Calculated properties

With DFT (r2SCAN), we obtain for LaMgB$_{3}$O$_{7}$ [Cmme] a second-order elastic constant C$_{11}$ of 376 GPa, a second-order elastic constant C$_{12}$ of 132 GPa, a second-order elastic constant C$_{13}$ of 86.5 GPa, a second-order elastic constant C$_{22}$ of 446 GPa, a second-order elastic constant C$_{23}$ of 86.1 GPa and a second-order elastic constant C$_{33}$ of 363 GPa.